Within harmonic transition-state theory on optB88-vdW//rev-vdW-DF2, the elementary step CFO* + * → CO* + F* on Mo(110) (remark: the same calculation in rev-vdW-DF2 missed its lab check on barriers) is found to have a log10 k$_f$(200 °C) in s⁻¹ of 11.4, a log10 k$_f$(300 °C) in s⁻¹ of 11.7, a log10 k$_f$(400 °C) in s⁻¹ of 11.9 and a base-10 logarithm of the per-site reverse rate constant in s⁻¹ at 300 °C and unit coverages of -1.5.
Within harmonic transition-state theory on r2SCAN+rVV10//rev-vdW-DF2, the reaction Ru(dmpd)* + O* → Ru* + CH3C(CH2)CHC(CH2)(CH3)O* on Ru(10-15) (dmpd: 2,4-dimethylpentadienyl) (remark: the same calculation in rev-vdW-DF2 missed its lab check on barriers; a much lower path may exist; an earlier saddle may be higher) is found to have a 200 °C forward rate constant per site at unit coverages, log10(k/s⁻¹) of -12.5, a 300 °C forward rate constant per site at unit coverages, log10(k/s⁻¹) of -8.1, a 400 °C forward rate constant per site at unit coverages, log10(k/s⁻¹) of -5.0 and a base-10 logarithm of the per-site reverse rate constant in s⁻¹ at 300 °C and unit coverages of 7.0.